Simulation summary

Crystal; Method; Film–substrate separation [Å]
tugarinovite-structured WO2(100)–Bi(0001) interface; r²SCAN+rVV10; 2.32
orthorhombic perovskite-structured LaInO3(010)–CuAu(101) interface; r²SCAN+rVV10; 1.79
rock salt-structured NaF(001)–CuAu(101) interface; r²SCAN+rVV10; 2.55
Li(110) on TaSi2(10−11) (C40 structure); r²SCAN+rVV10; 1.38
orthorhombic perovskite-structured LaScO3(100)–TiN(001) interface; r²SCAN+rVV10; 2.00
rock salt-structured CaO(110)–Bi(0001) interface; r²SCAN+rVV10; 2.32
Pt(111) on MgTiO3(10−14) (ilmenite structure); r²SCAN+rVV10; 1.85
zircon-structured YVO4(100)–In(101) interface; r²SCAN+rVV10; 2.40
C(111) (diamond type)–NiAl(110) interface; r²SCAN+rVV10; 1.95
β-NaFeO2-structured MgSiN2(100)–Mg(0001) interface; r²SCAN+rVV10; 2.03
Pt(001) on LiTaO3(10−10) (lithium niobate structure); r²SCAN+rVV10; 1.46
rhombohedral trifluoride-structured AlF3(10−10)–Cr(110) interface; r²SCAN+rVV10; 1.79
TiO2(110) (rutile type)–TiN(001) interface; r²SCAN+rVV10; 2.06
rock salt-structured KBr(110)–Li(110) interface; r²SCAN+rVV10; 2.62
Ag(111) on LaAlO3(10−14) (rhombohedral perovskite structure); r²SCAN+rVV10; 2.22
Na(110) on TiO2(110) (rutile structure); r²SCAN+rVV10; 1.26
fluorite-structured SrF2(110)–Mg(0001) interface; r²SCAN+rVV10; 2.37
B-terminated CuAl2-structured Mo2B(001)–Zr(0001) interface; r²SCAN+rVV10; 1.57
scheelite-structured SrMoO4(112)–Ni(111) interface; r²SCAN+rVV10; 1.33
Ga2O3(11−20) (corundum type)–Rh(001) interface; r²SCAN+rVV10; 1.68
B-type pentoxide-structured Nb2O5(110)–Sn(100) interface; r²SCAN+rVV10; 2.35
rhombohedral oxyfluoride-structured YOF(0001)–Be(0001) interface; r²SCAN+rVV10; 2.22
ZrO2(001) (baddeleyite type)–Fe(110) interface; r²SCAN+rVV10; 1.34
Al2O3(0001) (corundum type)–CuZn(110) interface; r²SCAN+rVV10; 2.08